Simulation summary

formula, system, functional, remark, result
clean (100) surface of TiN, "reaction Ru(EtCp)(NC4H4) → C11H12NRu* + H* (by C-H scission, on the surface's metal atoms; Ru(EtCp)(NC4H4) = (ethylcyclopentadienyl)(pyrrolyl)ruthenium) at a full inhibitor layer of butanethiol (bound by BuSH → C4H9S* + ½ H2; 5.6 per nm²), 10 Pa gas pressure, 1.78 nm² cell", transition-state theory on rev-vdW-DF2//r2SCAN+rVV10, "not checked against measurements; a structure isn't fully relaxed; from a constrained structure, not a true saddle; its electronic state is in doubt; the final products' energy is unknown; the inhibitors move aside, over an unknown barrier; the reference layer relaxed to a lower form; with estimated vibrations", "lg(r_net / s⁻¹) per site, competing pathways excluded, T = 150 °C -72.3; lg(r_net / s⁻¹) per site, competing pathways excluded, T = 250 °C -58.7; lg(r_net / s⁻¹) per site, competing pathways excluded, T = 350 °C -49.4"
bare W(110), "dichlorobis(cyclopentadienyl)hafnium adsorbed on a full inhibitor layer of butanethiol (bound by BuSH → C4H9S* + ½ H2; 6.1 per nm²), less one molecule per cell,, 1.48 nm² cell", optB88-vdW//r2SCAN+rVV10, not checked against measurements; the reference layer relaxed to a lower form, E_ads of the molecule (negative = bound) -0.84 eV
Ru(0001) (clean surface), "reaction HfCp(NMe2)3 → Hf(C5H5)(NMe2)2* + NMe2* (HfCp(NMe2)3 = (cyclopentadienyl)tris(dimethylamido)hafnium) at a full inhibitor layer of butyltrihydroxysilane (bound by Si(nBu)(OH)3 → SiC4H11O3* + ½ H2; 5.1 per nm²), less one molecule per cell,, 10 Pa gas pressure, 1.57 nm² cell", transition-state theory on r2SCAN+rVV10, "not checked against measurements; from a constrained structure, not a true saddle; the final products' energy is unknown; the reference layer relaxed to a lower form; with estimated vibrations", "lg(r_net / s⁻¹) per site, competing pathways excluded, T = 150 °C -54.5; lg(r_net / s⁻¹) per site, competing pathways excluded, T = 250 °C -45.4; lg(r_net / s⁻¹) per site, competing pathways excluded, T = 350 °C -39.2"
a-HfO₂ slab with 6.7 surface OH per nm², "reaction Hf(NMe2)4 → HfC8H24N4(H)* (in which the surface's O-H bond parts, with what it took from the surface in brackets; Hf(NMe2)4 = tetrakis(dimethylamido)hafnium) at a full inhibitor layer of imidazole (bound by imidazole + OH* → C3H3N2* + H2O; 3.3 per nm²), less one molecule per cell,, 1.19 nm² supercell", optB88-vdW//r2SCAN+rVV10, not checked against measurements; one patch of a glass that a learned potential made, adsorbed-product state energy with respect to the isolated reactants -2.37 eV
bare Cu(111), "reaction Hf(MeCp)2Me2 → Hf(MeCp)Me2* + MeCp* (Hf(MeCp)2Me2 = dimethylbis(methylcyclopentadienyl)hafnium), 1.48 nm² cell, gas at 10 Pa", transition-state theory on r2SCAN+rVV10, "this method missed its lab check on sticking probabilities; the product can fall back, so it assumes a further step that takes 1 s; the saddle may be that of another motion; with estimated vibrations", "lg(r_net / s⁻¹) per site, competing pathways excluded, T = 150 °C -4.5; lg(r_net / s⁻¹) per site, competing pathways excluded, T = 250 °C -3.8; lg(r_net / s⁻¹) per site, competing pathways excluded, T = 350 °C -4.2; lg(r_net / s⁻¹) per site, competing pathways excluded, T = 450 °C -5.5"
"amorphous SiO₂ with 4.1 OH per nm², carrying the product of O-H* + WCl₅ → O-WCl₄* + HCl", "H2 adsorbed, 1.45 nm² supercell", rev-vdW-DF2//r2SCAN+rVV10, not checked against measurements; one patch of a glass that a learned potential made; the precursor's own reaction is doubtful; the slab has a lower form, E_ads of the molecule (negative = bound) -0.06 eV